Simulation summary

| compound | method | remark | electron injection barrier [eV] | hole injection barrier [eV] |
|---|---|---|---|---|
| P6_3/mmc Be(0001)/Cc Ga2Se3(010) interface | r²SCAN+rVV10 with HSE06 band edges | this method failed a lab check: a barrier's change between two metals on one substrate | 0.65 | 1.40 |